formula & symmetry & system & method & remark & result \\
\hline
GaCuPt2Sr & #119 & (100) face, film thickness 6.3 Å & DFT (PBEsol) & - & surface energy σ 1.14 J/m^2 \\
NiSbTe & #198 & - & MACE-MPA-0 (machine-learned potential) & without LO-TO splitting & ω_max(Γ) 199 cm⁻¹ \\
Au2SrSiSe4 & #23 & (010) face, film thickness 15.4 Å & HISS & - & electron affinity 3.71 eV \\
Zn2RuSc2 & #139 & (110) face, film thickness 4.5 Å & BEEF-vdW & - & work function 4.15 eV \\
Ta2Nb2As5P3 & Cm & neutral As interstitial, 36-atom cell, from the pure elements & r2SCAN meta-GGA & doubtful: a label or description may not fit the structure that was computed & formation enthalpy 4.43 eV \\
Pt12Mn3Hf & #123 & point defect V_{Pt}⁰ (site 4 of 5), 32-atom simulation cell, with respect to the elemental phases & r2SCAN+rVV10 & doubtful: it includes the strain energy of another functional's geometry & formation enthalpy 1.99 eV \\
CrMoTa4 & #123 & (110) face, film thickness 11.2 Å & r2SCAN+rVV10 & - & surface energy σ 3.03 J/m^2 \\
chalcopyrite-type FeAgS2 & - & point defect Pb_{Ag}, site fraction 1/16 & DFT (PBEsol) & doubtful & total spin magnetic moment of the cell 0.152 μB; max. atomic spin moment m_s 2.808 μB \\